Formula; Space group; Case; Method; Remark; Result; experiment
intermetallic NiPd3InBi; P3m1, #156; -; HSE06; doubtful: it includes the strain energy of another functional's geometry; heat of formation -0.4 eV atom⁻¹; -
rubidium iron fluoride Rb2FeF5; P4/mmm, #123; -; PET-OMat-S (machine-learned potential); -; "G_VRH 11.11 GPa; Hill-averaged Young's modulus 28.51 GPa; ν (Hill average) 0.283; polycrystalline longitudinal elastic wave velocity vl 3.335 km/s; S-wave velocity of the polycrystalline material 1.836 km/s; θD^el 223.5 K"; -
Zr4C2PO; R-3m, #166; -; PBEsol; -; cell volume per atom 14 Å³/atom; -
barium ruthenium platinum oxide BaRuPtO6; P-31c, #163; -; r²SCAN; -; "lattice parameter a 5.278 Å; lattice parameter c 11.28 Å; ρ_calc 6.461 g/cm3; average nearest-neighbour interatomic distance 2.023 Å"; -
titanium cobalt palladium silicide Ti2CoPd2Si4; P-3m1, #164; constrained to the Ti2CoNi2Si4 lattice; PBEsol; -; "D(E) averaged from about 0.2 eV below to about 0.2 eV above EF 0.535 states/eV per atom; G_VRH 31.34 GPa; Hill-averaged Young's modulus 90.26 GPa; C11 344.2 GPa; C12 221.8 GPa; C13 201.8 GPa"; -
intermetallic Ti5NbRu6; Immm, #71; -; PBEsol; without LO-TO splitting; highest phonon wavenumber at q = 0 (without LO–TO splitting) 321 cm-1; -
magnesium iridium oxide Mg3IrO6; R-3, #148; -; AM05; -; cell volume per atom 11 Å³/atom; -
C20H13Br2As; P-1, #2; -; rVV10; doubtful; average electron effective mass 3.11 m_e; -
cobalt nickel silicide CoNiSi4; Pmmn, #59; biaxially strained by +3% in the (100) plane; r²SCAN; -; cell volume per atom 13 Å³/atom; -
intermetallic W8Pt; I4/mmm, #139; under 16 GPa; GAM; -; cell volume per atom 15 Å³/atom; -
lanthanum zinc silicide LaZnSi; P-6m2, #187; -; HSE06; -; cell volume per atom 23 Å³/atom; -
intermetallic CaLaZn; I4mm, #107; -; TM; doubtful: it includes the strain energy of another functional's geometry; heat of formation -0.1 eV atom⁻¹; -
ordered In0.625Ga0.375Bi; C2/m, #12; -; r²SCAN; -; heat of formation 0.1 eV atom⁻¹; -
C5H5BrClN; Pca21; at 1 GPa; HLE16; doubtful; average electron effective mass 5.91 m_e; -
strontium ruthenium oxide SrRuO3; Imma, #74; biaxially strained by +1% in the (010) plane; r²SCAN; -; net magnetization 0.4 μB/atom; unstrained SrRuO3 (Pnma): saturation moment per atom = 0.32 μB
Fe2Pd8Ir; C2/m; -; r²SCAN; -; "D(E) averaged from about 0.4 eV below to about 0.4 eV above EF 0.848 states/eV per atom; degree of spin polarisation around EF -29.54 %; largest atomic spin magnetic moment 3.470 μB"; -
KrF2; Fm-3m, #225; -; r²SCAN; doubtful: it includes the strain energy of another functional's geometry; E − E(P42/mnm) 831.1 meV per atom; -
C8H8ClNO6; P-1, #2; -; HSEsol; -; calculated bandgap energy 3.7 eV; -
intermetallic NbW2Mo3Co7; R3m, #160; -; PBEsol+DMFT; -; "maximum long-time d-shell magnetic moment in the paramagnetic phase 0.499 μB; maximum instantaneous local moment of a d shell 1.792 μB; quasiparticle mass renormalization 1.401"; -
tantalum tungsten zirconium sulfide TaWZrS6; Cm, #8; -; r2SCAN+D3(BJ); -; mean Zr-site bond distance (CN = 6) 2.555 Å; -
Mg2CdGe4O7; R3m; -; LDA; -; D(E) averaged from about 0.4 eV below to about 0.4 eV above EF 0.220 states/eV per atom; -
intermetallic Nb2Ir2GaBi; I-42d, #122; constrained to the Nb2Co2GaBi lattice; HSE06; -; calculated bandgap energy 1.1 eV; -
MgZn6S6Se; R3m, #160; under 1.5 GPa; HSE06; -; calculated min. direct gap 2.834 eV; -
PrRhNiSnSb; P4/nmm, #129; -; PET-OMat-S (machine-learned potential); -; "G_VRH 42.90 GPa; Hill-averaged Young's modulus 113.2 GPa; C11 154.3 GPa; C12 58.66 GPa; C13 93.32 GPa; C33 149.5 GPa"; -